1. Rb2AgF3 (Immm): PBEsol (remark: without LO-TO splitting) ω_max(Γ) 239 cm-1
2. Ba4BiOP (I4mm), under +0.75% shear between [100] and [001]: HSEsol (remark: without LO-TO splitting) ω_max(Γ) 292 cm-1